First-principles data

Q: What does r²SCAN give for BaAlGaB2O7 (R3) (remark: doubtful: the cell and its end members may not have kept one structure)?
A: The alloy formation enthalpy from the R32 parent compounds BaGa$_2$B$_2$O$_7$ and BaAl$_2$B$_2$O$_7$ is -2.175 meV/atom.